r2SCAN+rVV10 with HSE06 band edges gives a film of PrScO3(100) (Pnma) on ZnSe(110) (F-43m) (remark: 4f levels left out) a valence offset (film less substrate) of -2.03 eV and a conduction offset (film less substrate) of 1.70 eV.